DFT results

Compound  Case  Functional  Distance from the Mo atom to its nearest neighbour, Se (charge +5) [Å]  Distance from the Mo atom to its nearest neighbour, Se (charge +3) [Å]  Distance from the Mo atom to its nearest neighbour, Se (charge -2) [Å]  Distance from the Mo atom to its nearest neighbour, Se (charge -3) [Å]  Distance from the Mo atom to its nearest neighbour, Se (charge -4) [Å]
antimonselite (Sb$_{2}$Se$_{3}$)  Mo in an interstitial position (Mo$_{i}$)  DD-RSH-CAM  2.28  2.56  2.55  2.57  2.59